Within r²SCAN, O-deficient t-Hf0.5Zr0.5O2 (P42/nmc) with 1.56% of O sites vacant and uncompensated (epitaxial constraint: polar phase (001), biaxial strain 0%, orientation of lowest energy for this phase, 1 SQS, Hf16Zr16O63) (remark: not checked against measurements) is found to have a shortest edge of the pseudocubic cell of 5.052 Å, a middle edge of the pseudocubic cell of 5.071 Å and a longest edge of the pseudocubic cell of 5.264 Å.
The reaction NH3(g) + CH3* → NH2* + CH4(g) (exchange with a surface group; the molecule's H atom bonds to the surface group's C atom, and the rest of the molecule stays on the surface) at a surface Ga atom on otherwise H-covered GaN(0001), with one Sc atom in the nearest like top site that isn't bonded to the site (H on three top atoms in four, a neighbouring Ga bears H, 1.05 nm² cell) was studied in r²SCAN+rVV10 (remark: not checked against measurements; the barrier may be largely the molecule's release from another site; the surface rearranged as it relaxed), where its activation barrier (from the adsorbed state) equals 1.62 eV, its transition-state energy (relative to the separated reactants) equals 0.55 eV and its reverse barrier (from the adsorbed products) equals 0.21 eV.